At the PBE level, RbPbBr2I (P4/mmm) shows a lattice constant a of 5.962 Å, a lattice constant c of 6.434 Å, a density of 4.207 g/cm³ and a mean distance to the nearest neighbour of 3.275 Å. At the PBEsol level, klockmannite CuSe (P63/mmc, #194) (uniaxial strain ε = +1% along [0001]) shows a lattice constant a of 3.963 Å, a lattice constant c of 17.38 Å, a density of 6.008 g/cm³, a mean distance to the nearest neighbour of 2.353 Å, a shortest distance from Cu to its first shell of neighbours of 2.288 Å and a longest distance from Cu to its first shell of neighbours of 2.459 Å. Experimentally, unstrained CuSe (P63/mmc) has a density of 5.99 g/cm³ (298 K). Experimentally, unstrained CuSe (klockmannite, approximately B18 type, P63/mmc) has a = 3.94, c = 17.25 Å (subcell; superstructure a'=12a). According to PBE, Sr5Ni17Ge8 (Amm2) has a lattice constant a of 4.054 Å, a lattice constant b of 25.58 Å and a lattice constant c of 9.252 Å. At the PBEsol level, wurtzite CdS (P63mc) (+2.4% uniaxial strain along [0001]) shows a lattice constant a of 4.094 Å, a lattice constant c of 6.872 Å, a density of 4.811 g/cm³, a mean distance to the nearest neighbour of 2.527 Å, a shortest distance from S to its first shell of neighbours of 2.527 Å and a longest distance from S to its first shell of neighbours of 2.541 Å. Measurements on unstrained CdS (greenockite, hexagonal, P63mc) find a density of 4.82 g/cm³. Measurements on unstrained CdS (wurtzite, P63mc) find a = 4.135, c = 6.749 Å (298 K).